DFT results

Formula  System  Theory  Remark  Hafnium–oxygen bond length [Å]  Hf-Cl bond length (min) [Å]  d_max(Hf–Cl) [Å]  Vertical distance above the highest heavy atom of the adsorbate-free surface [Å]
α-cristobalite SiO2(101) with 4.9 single silanols per nm²  Hf atom (in Cl3HfMgO; bonded to O and 3 Cl) of the adsorbed product of the step Mg-O-H* + HfCl4 → Mg-O-HfCl3* + HCl (earlier: MgCp2 binds at O-H and loses Cp as CpH, then H2O replaces the grafted group's Cp with OH, releasing CpH), coverage 0.61 per nm²  r2SCAN+rVV10  the product may have lower forms  1.82  2.33  2.38  2.7